[r2SCAN] Li19Cu2Zn3Si8 [P-4]: computed band gap = 0.00 eV
[r2SCAN] PbRu2O6 [P-31m]: K_0 = 99 GPa